MnMo3Ga4 (space group P4/mmm)
functional: DFT (PBEsol)
remark: not the ground state
DOS near E_F (about ±0.2 eV): 0.836 states/eV per atom
spin polarization near the Fermi level: -3.66 %
Hill-averaged shear modulus G_H: 48.17 GPa
isotropic Young's modulus in the Voigt–Reuss–Hill (VRH) scheme: 131.0 GPa
c11: 163.2 GPa
c12: 143.7 GPa

DyAgCu4 (space group F-43m), +2% biaxial strain in the (111) plane, other dimensions held
functional: r2SCAN meta-GGA
remark: doubtful
DOS near E_F (about ±0.2 eV): 1.334 states/eV per atom

A15 Nb3Pt (space group Pm-3n), -2% biaxial strain in the (110) plane
functional: r2SCAN meta-GGA
DOS near E_F (about ±0.2 eV): 1.210 states/eV per atom
total energy per atom referenced to zero strain: 14.79 meV per atom
avg. in-plane stress (+ = tension): -7.188 GPa

HfAuAg (space group #107)
functional: r2SCAN meta-GGA
DOS near E_F (about ±0.2 eV): 0.506 states/eV per atom
⟨v_F⟩: 2.523 10⁵ m/s